Computed values

- SrTiO3 [No. 38], +2% biaxial strain in the (010) plane: DFT (r2SCAN) energy relative to the unstrained cell 10.15 meV/atom, mean in-plane stress, positive in tension 6.777 GPa
- TaNb2CN2 [No. 187], +3% biaxial strain in the (0001) plane: PET-MAD-S 1.6 (machine-learned potential) energy relative to the unstrained cell 37.74 meV/atom, mean in-plane stress, positive in tension 17.27 GPa
- W6Mo [No. 69], +2% biaxial strain in the (010) plane, other dimensions held: EAM (force field) energy relative to the unstrained cell 26.53 meV/atom, mean in-plane stress, positive in tension 12.71 GPa
- MoCrO4 [No. 35], +2% uniaxial strain along [100]: MACE-MPA-0 (machine-learned potential) (remark: doubtful: it relaxed to a cell whose proportions differ from the given one's by over 8%) energy relative to the unstrained cell 5.463 meV/atom, uniaxial stress, positive in tension 7.795 GPa